Calculated properties

the gas-phase electron-impact dissociative ionization e + Ga(NCO)₂ → Ga(NCO)⁺ + NCO + 2e was studied in CCSD(T)//ωB97X-D3(BJ) (remark: not checked against measurements), where its thermochemical reaction threshold ΔE(0 K) equals 11.92 eV. the gas-phase reaction e + (SiH₃)₂O → SiH₃O⁺ + SiH₃⁻ + e (ion-pair formation, rearranged cation) was studied in r²SCAN-D4//ωB97X-D3(BJ) (remark: not checked against measurements), where its thermochemical reaction threshold ΔE(0 K) equals 10.27 eV. the gas-phase dissociative electron attachment e⁻ + RhCp(C4H6) → Rh(C4H6)⁻ + Cp (ligand: butadiene) was studied in r²SCAN-D4//ωB97X-D3(BJ) (remark: not checked against measurements; a ground state's spin is unsure), where its thermochemical reaction threshold ΔE(0 K) equals 3.88 eV. Within ωB97M-V//ωB97X-D3(BJ), the gas-phase dissociative ionization e⁻ + MoCp2H2 → MoCp2H⁺ + H + 2 e⁻ (remark: not checked against measurements) is found to have a thermochemical reaction threshold ΔE(0 K) of 8.79 eV. dissociative electron attachment to gas-phase RhOBr₂ yielding RhOBr⁻ + Br was studied in ωB97M-V//ωB97X-D3(BJ) (remark: not checked against measurements; unsure, as CCSD(T) disagrees), where its thermochemical reaction threshold ΔE(0 K) equals -0.94 eV. Within B2GP-PLYP-D3(BJ)//ωB97X-D3(BJ), the dipolar dissociation (DD) channel e⁻ + MoH₂F₂ → H⁻ + [MoHF₂]⁺ + e⁻ (gas phase) (remark: not checked against measurements; a ground state's spin is unsure) is found to have a thermochemical reaction threshold ΔE(0 K) of 10.99 eV. the gas-phase dissociative ionization e⁻ + Zr(MeCp)2Me → Zr(MeCp)2 + CH3⁺ + 2 e⁻ was studied in r²SCAN-D4//ωB97X-D3(BJ) (remark: not checked against measurements), where its thermochemical reaction threshold ΔE(0 K) equals 12.91 eV. Within PBE0-D3(BJ)//ωB97X-D3(BJ), the gas-phase dissociative ionization e⁻ + Pd(OAc) → Pd + OAc⁺ (rearranged) + 2 e⁻ (remark: not checked against measurements) is found to have a thermochemical reaction threshold ΔE(0 K) of 10.67 eV. Within CCSD(T)//ωB97X-D3(BJ), the gas-phase ion-pair formation e⁻ + Ge2H4 → GeH2⁺ (as loosely held pieces) + GeH2⁻ + e⁻ (parent molecule: digermene) (remark: not checked against measurements) is found to have a thermochemical reaction threshold ΔE(0 K) of 9.73 eV. Within PBE0-D3(BJ)//ωB97X-D3(BJ), the dipolar dissociation (DD) channel e⁻ + NO₃ → O⁻ + [NO₂]⁺ + e⁻ (gas phase) (parent molecule: the neutral radical of the nitrato ligand) (remark: not checked against measurements) is found to have a thermochemical reaction threshold ΔE(0 K) of 10.54 eV. Within ωB97M-V//ωB97X-D3(BJ), the gas-phase dissociative ionization e⁻ + c-C3F6O → C3F5O (SMILES FC(F)(F)[C]1OC1(F)F) + F⁺ + 2 e⁻ (parent molecule: hexafluoropropylene oxide) is found to have a thermochemical reaction threshold ΔE(0 K) of 22.52 eV. Within CCSD(T)//ωB97X-D3(BJ), the gas-phase dissociative electron attachment e⁻ + GeH(SiH3) → GeH + SiH3⁻ (remark: not checked against measurements) is found to have a thermochemical reaction threshold ΔE(0 K) of 1.03 eV. the gas-phase dissociative ionization e⁻ + RhCp(C2Me2) → RhCp⁺ + MeC≡CMe + 2 e⁻ (C2Me2: 2-butyne) was studied in B2GP-PLYP-D3(BJ)//ωB97X-D3(BJ) (remark: not checked against measurements), where its thermochemical reaction threshold ΔE(0 K) equals 9.40 eV. Within ωB97M-V//ωB97X-D3(BJ), the gas-phase dissociative ionization e⁻ + B(vinyl) → B⁺ + C2H3 + 2 e⁻ (remark: not checked against measurements) is found to have a thermochemical reaction threshold ΔE(0 K) of 12.59 eV. the gas-phase dissociative ionization e⁻ + Mo(iPrCp)2H → Mo(iPrCp)H⁺ + iPrCp + 2 e⁻ was studied in r²SCAN-D4//ωB97X-D3(BJ) (remark: not checked against measurements; a ground state's spin is unsure), where its thermochemical reaction threshold ΔE(0 K) equals 10.81 eV. the gas-phase dissociative electron attachment e⁻ + (SiH2O)3 → H5O3Si3 (SMILES O1[SiH]O[SiH2]O[SiH2]1) + H⁻ (parent molecule: cyclotrisiloxane) was studied in PBE0-D3(BJ)//ωB97X-D3(BJ) (remark: not checked against measurements), where its thermochemical reaction threshold ΔE(0 K) equals 3.23 eV. the gas-phase dissociative electron attachment e⁻ + BMe(NH2)2 → BMe(NH2) + NH2⁻ was studied in ωB97M-V//ωB97X-D3(BJ) (remark: not checked against measurements), where its thermochemical reaction threshold ΔE(0 K) equals 4.85 eV. Within ωB97M-V//ωB97X-D3(BJ), the gas-phase ion-pair formation e⁻ + RhCp(CO)(NMe3) → RhCp(NMe3)⁻ + CO⁺ + e⁻ (remark: not checked against measurements; the double hybrid and the other functionals disagree; a ground state's spin is unsure) is found to have a thermochemical reaction threshold ΔE(0 K) of 16.30 eV. the gas-phase dissociative electron attachment e⁻ + Ta(tBu)F4 → TaF4 + tBu⁻ was studied in PBE0-D3(BJ)//ωB97X-D3(BJ) (remark: not checked against measurements), where its thermochemical reaction threshold ΔE(0 K) equals 2.75 eV. Within CCSD(T)//ωB97X-D3(BJ), the gas-phase dissociative electron attachment e⁻ + CBrI → CI⁻ + Br (remark: not checked against measurements) is found to have a thermochemical reaction threshold ΔE(0 K) of 0.97 eV. the gas-phase reaction e + SeOCl → SeCl + O⁺ + 2e was studied in r²SCAN-D4//ωB97X-D3(BJ) (remark: not checked against measurements), where its thermochemical reaction threshold ΔE(0 K) equals 17.90 eV. the dipolar dissociation (DD) channel e⁻ + HOCO → H⁻ + [CO₂]⁺ + e⁻ (gas phase) (parent molecule: hydroxyformyl radical) was studied in ωB97M-V//ωB97X-D3(BJ) (remark: not checked against measurements), where its thermochemical reaction threshold ΔE(0 K) equals 12.88 eV. Within r²SCAN-D4//ωB97X-D3(BJ), the dipolar dissociation (DD) channel e⁻ + SeCl(NH₂) → Cl⁻ + [Se(NH₂)]⁺ + e⁻ (gas phase) (remark: not checked against measurements) is found to have a thermochemical reaction threshold ΔE(0 K) of 7.64 eV. the gas-phase dissociative electron attachment e⁻ + SiCl3Br → SiCl3 + Br⁻ was studied in r²SCAN-D4//ωB97X-D3(BJ) (remark: not checked against measurements), where its thermochemical reaction threshold ΔE(0 K) equals 0.48 eV.